Simulation summary

[PBEsol] Mo₃W (space group Immm, orthorhombic) (remark: without LO-TO splitting): top optical phonon = 268 cm⁻¹
[PET-OMat-S (machine-learned potential)] GaInNAs (space group Pmn2₁, orthorhombic) (remark: without LO-TO splitting): top optical phonon = 519 cm⁻¹
[PET-OMat-S (machine-learned potential)] Pt₉NiMn₂ (space group P3̄m1, trigonal), +1.6% biaxial strain parallel to (0001) (remark: without LO-TO splitting): top optical phonon = 205 cm⁻¹
[r2SCAN] Mg2OS (space group Cm) (remark: without LO-TO splitting): top optical phonon = 548 cm⁻¹
[r2SCAN] Ga₃PAsSb (space group P3m1, trigonal) (remark: without LO-TO splitting): top optical phonon = 358 cm⁻¹
[MACE-MPA-0 (machine-learned potential)] VTiGe (space group I4/mmm, tetragonal), -0.5% strain applied along the [100] axis (remark: without LO-TO splitting): top optical phonon = 275 cm⁻¹
[r2SCAN] C11b MoGe₂, shear strain of +3% between the [001] and [100] directions (remark: without LO-TO splitting): top optical phonon = 266 cm⁻¹
[r2SCAN] MoB₄ (space group P6₃/mmc, hexagonal) (remark: without LO-TO splitting): top optical phonon = 938 cm⁻¹
[PET-OMat-S (machine-learned potential)] InAgAu (space group F4̄3m, cubic) (remark: without LO-TO splitting): top optical phonon = 123 cm⁻¹
[r2SCAN] SnHgAg₂S₃Se (space group Cm, monoclinic) (remark: without LO-TO splitting): top optical phonon = 330 cm⁻¹
[PET-MAD-S 1.6 (machine-learned potential)] Ga₃In₂SbAs₄ (space group R3m, rhombohedral) (remark: without LO-TO splitting): top optical phonon = 263 cm⁻¹
[r2SCAN] In3PAs2 (space group P3m1) (remark: without LO-TO splitting): top optical phonon = 310 cm⁻¹